Crystal; Symmetry; System; Functional; Remark; Surface energy [J m⁻²]
orthorhombic La2TiO5(210); -; -; r2SCAN meta-GGA; -; 0.7
CrMnAs2; Pmn21; (011) surface; r2SCAN meta-GGA; -; 0.9
monoclinic BaTi2O5(110); C2; -; r2SCAN meta-GGA; -; 0.9
tetragonal Zr2Si(101); I4/mcm; -; r2SCAN meta-GGA; -; 2.1
orthorhombic YSn2(041); Cmcm; -; r2SCAN meta-GGA; -; 0.9
orthorhombic CaPtAl(112); Pnma; -; r2SCAN meta-GGA; -; 1.1
tetragonal Y2MnO4(AsO4); I-4m2; (310) face; r2SCAN meta-GGA; -; 0.8
orthorhombic C2N2(102); Pbca; -; r2SCAN meta-GGA; -; 0.1
HP-Bi2O3(10-10); P31c; -; r2SCAN meta-GGA; -; 0.4
LaGaBiSb; C2221; (131) surface; r2SCAN+rVV10; -; 0.8
cubic Ta5Re3(110); Im-3m; -; r2SCAN meta-GGA; -; 3.2
tetragonal YNb2Al4(101); I4/mmm; -; r2SCAN meta-GGA; -; 1.9
triclinic Hf3ZrO(010); P-1; -; r2SCAN meta-GGA; -; 2.0
cubic Al4SbAs3(311); P-43m; -; r2SCAN+rVV10; -; 1.1
α-CuVO3(13-41); -; -; r2SCAN meta-GGA; -; 0.5
monoclinic Nb2VC2(131); C2/c; -; r2SCAN meta-GGA; -; 2.2
orthorhombic Ho4GeSi3(111); Pmm2; -; r2SCAN meta-GGA; -; 1.2
tetragonal InSn2I5(110); I4/mcm; -; r2SCAN+rVV10; -; 0.2
cubic Mg3ZnS4(210); P-43m; -; r2SCAN meta-GGA; -; 0.9
Y2CuGe3; Fmmm; (111) surface; r2SCAN+rVV10; -; 1.1
monoclinic Rb2WO4(100); C2/m; -; r2SCAN+rVV10; -; 0.3
B2 TiCo(110); -; -; r2SCAN meta-GGA; -; 2.3
orthorhombic SrZnSnSe4(110); Fdd2; -; r2SCAN+rVV10; -; 0.5
orthorhombic Zr2Se(310); Pnnm; -; r2SCAN meta-GGA; -; 1.4
monoclinic Cu3PSe3S(110); Cm; -; r2SCAN meta-GGA; -; 0.3
orthorhombic ZrMnFe(001); Amm2; -; r2SCAN meta-GGA; -; 2.0
monoclinic Sr2AuTaO6(001); P2_1/m; -; r2SCAN meta-GGA; may be polar; 1.0
Ru2MnAl; Fm-3m; (331) surface; r2SCAN meta-GGA; -; 3.0
monoclinic SrLaMgTaO6(101); P2_1; -; r2SCAN meta-GGA; -; 1.5
orthorhombic Cs3AuGe4(100); Pmmn; -; r2SCAN meta-GGA; -; 0.3
hexagonal MgCu2(11-22); P6_3/mmc; -; r2SCAN meta-GGA; -; 1.4
tetragonal Tc2Al(105); I4/mmm; -; DFT (PBEsol); -; 3.1